Calculated properties

formula	symmetry	method	remark	enthalpy of formation [eV atom⁻¹]
La3N2S	P-3m1	optB88-vdW	doubtful: it includes the strain energy of another functional's geometry	-1.86
tetragonal Nb$_2$MoSi$_2$	P4/mbm	DFT (PBEsol)	-	-0.62